Simulation summary

mBEEF run on Pb₃SnS₄ (R3̄m, rhombohedral), neutral interstitial Sn (Snᵢ), 32-atom cell finished: net spin magnetization integrated over the cell = 0.003 μB, highest spin magnetic moment among all atomic sites = 0.000 μB
HSE06 run on CrTa₂NbC₄ (R3m, rhombohedral), W atom occupying a Nb lattice site (W_Nb), 1 in 4 finished: substitutional energy = 1.8 eV